With HSE, we obtain for an O vacancy with added 2 H near the interface of SiO2 on Si(001) (model 2) (1.4 Å into the amorphous SiO2 from interface 1) (remark: one site in one model; not checked against measurements) a binding energy (positive if bound) relative to 2 free H atoms (charge 0 before and after) of 5.03 eV, a binding energy (positive if bound) relative to 2 free H atoms (Fermi level at the VBM of Si) of 5.03 eV, a binding energy (positive if bound) relative to 2 free H atoms (Fermi level at mid-gap of Si) of 5.03 eV and a binding energy (positive if bound) relative to 2 free H atoms (Fermi level at the CBM of Si) of 5.03 eV.
Calculations on an interfacial As-vacancy–2H complex at the Al2O3/GaAs(001) interface with Ga termination (interface 1 (cation-terminated upper (001) face of GaAs under Al2O3), 1.7 Å into GaAs) with r²SCAN (remark: one site in one model; includes a wider rearrangement of the stack; not checked against measurements) yield a binding energy (positive if bound) relative to 2 free H atoms (charge -1 before and after) of 6.23 eV.
With HSE, we obtain for the V_O + 2H defect close to the orthorhombic Hf0.5Zr0.5O2(100)/amorphous Al2O3 interface (0.0 Å deep in a-Al2O3, measured from interface 1) (remark: one site in one model; not checked against measurements) a binding energy (positive if bound) relative to 2 free H atoms (charge +1 before and after) of 4.30 eV, a binding energy (positive if bound) relative to 2 free H atoms (charge 0 before and after) of 5.50 eV, a binding energy (positive if bound) relative to 2 free H atoms (charge -1 before and after) of 5.53 eV, a binding energy (positive if bound) relative to 2 free H atoms (charge -2 before and after) of 6.05 eV and a binding energy (positive if bound) relative to 2 free H atoms (Fermi level at the CBM of orthorhombic Hf0.5Zr0.5O2) of 5.89 eV.
With HSE, we obtain for a regular Si–Si bond carrying 2 additional H atoms, near the SiO2/Si-strained Si0.75Ge0.25(001) interface (in the Si0.75Ge0.25, 1.5 Å away from interface 1) (remark: one site in one model; includes a wider rearrangement of the stack; its depth differs with its charge; not checked against measurements) a binding energy (positive if bound) relative to 2 free H atoms (charge 0 before and after) of 3.90 eV, a binding energy (positive if bound) relative to 2 free H atoms (Fermi level at the VBM of Si0.75Ge0.25) of 3.90 eV, a binding energy (positive if bound) relative to 2 free H atoms (Fermi level at mid-gap of Si0.75Ge0.25) of 3.90 eV and a binding energy (positive if bound) relative to 2 free H atoms (Fermi level at the CBM of Si0.75Ge0.25) of 3.90 eV.
Calculations on a regular Ge-Ge bond with added 2 H near the interface of nitrided GeO2 on Ge(001) (1.1 Å from interface 2 on the Ge side) with r²SCAN (remark: one site in one model; its rebonding leaves an atom further out short of a bond; not checked against measurements) yield a binding energy (positive if bound) relative to 2 free H atoms (charge +1 before and after) of 5.07 eV.
With r²SCAN, we obtain for an N vacancy with added 2 H near the interface of Al2O3 on GaN(0001) (1.5 Å into the GaN from interface 1, the Ga face, (0001), of GaN against Al2O3) (remark: one site in one model; not checked against measurements) a binding energy (positive if bound) relative to 2 free H atoms (charge 0 before and after) of 4.29 eV, a binding energy (positive if bound) relative to 2 free H atoms (charge -1 before and after) of 4.42 eV and a binding energy (positive if bound) relative to 2 free H atoms (charge -2 before and after) of 4.63 eV.
Calculations on the V_N + 2H defect close to the interface of Si3N4 on the polar faces of GaN (1.4 Å into the GaN from its (0001) gallium-face interface with Si3N4 (interface 1)) with HISS (remark: one site in one model; its depth differs with its charge; not checked against measurements) yield a binding energy (positive if bound) relative to 2 free H atoms (charge +1 before and after) of 4.33 eV and a binding energy (positive if bound) relative to 2 free H atoms (charge 0 before and after) of 3.79 eV.
With HISS, we obtain for an N vacancy with added 2 H near the interface of Si3N4 on the polar faces of Al0.25Ga0.75N (1.4 Å into the Al0.25Ga0.75N from interface 1, the metal face, (0001), of Al0.25Ga0.75N against Si3N4) (remark: one site in one model; not checked against measurements) a binding energy (positive if bound) relative to 2 free H atoms (charge -1 before and after) of 3.98 eV and a binding energy (positive if bound) relative to 2 free H atoms (Fermi level at the CBM of Al0.25Ga0.75N) of 3.98 eV.
Calculations on a (V_O + 2H) defect near the interface of Al2O3 with the In0.5Ga0.5As(110) substrate (in a-Al2O3, 0.3 Å from In0.5Ga0.5As/Al2O3 interface 1 at the top In0.5Ga0.5As(110) surface) with r²SCAN (remark: one site in one model; includes a wider rearrangement of the stack; the carrier is trapped on other atoms nearby; not checked against measurements) yield a binding energy (positive if bound) relative to 2 free H atoms (charge +1 before and after) of 3.21 eV.
With HISS, we obtain for an O vacancy with added 2 H near the interface of amorphous HfO2 on amorphous SiO2 (model 2) (1.0 Å into the amorphous HfO2 from interface 1) (remark: one site in one model; a lower structure may be missing; not checked against measurements) a binding energy (positive if bound) relative to 2 free H atoms (charge +2 before and after) of 5.04 eV.